Calculated properties

compound, space group, case, functional, result
Ag2PbO2, C2/c, "(2 0 -1) surface plane, terminated by half a layer of PbO2, with 2 Ag, PbO2 and 2 Ag beneath", r2SCAN meta-GGA, perpendicular relaxation of the outermost lead atoms away from the slab's central plane -0.14 Å
LiGaCl4, P21/c, "(001) surface, ending in 2 Cl over Li", r2SCAN meta-GGA, perpendicular relaxation of the outermost chlorine atoms away from the slab's central plane 0.04 Å
PdAu4In2, Cmmm, "(110) surface, ending in half a plane of Au over AuIn", r2SCAN meta-GGA, perpendicular relaxation of the outermost gold atoms away from the slab's central plane -0.39 Å
CuC4N2H4Cl2, C2/m, "(2 0 -1) surface plane, terminated by 2 H, with 2 C beneath", r2SCAN+rVV10, perpendicular relaxation of the outermost hydrogen atoms away from the slab's central plane -0.29 Å
LaY5S6, C2/m, "(1 3 1) surface plane, LaY5S6-terminated, with LaY5S6 beneath", r2SCAN meta-GGA, perpendicular relaxation of the outermost yttrium atoms away from the slab's central plane -0.19 Å; perpendicular relaxation of the outermost lanthanum atoms away from the slab's central plane -0.05 Å
BaCaMnTe3, Cmcm, "(0 0 1) surface plane, terminated by half a layer of Ca, with Te beneath", r2SCAN+rVV10, perpendicular relaxation of the outermost calcium atoms away from the slab's central plane -0.19 Å
NiPtF2, R-3m, "(01-111) surface plane, terminated by half a layer of Pt, with F beneath", r2SCAN+rVV10, perpendicular relaxation of the outermost platinum atoms away from the slab's central plane -1.04 Å
ScPtGa, Pnma, "(2 1 0) surface plane, Pt-terminated, with Sc beneath", r2SCAN meta-GGA, perpendicular relaxation of the outermost platinum atoms away from the slab's central plane -0.28 Å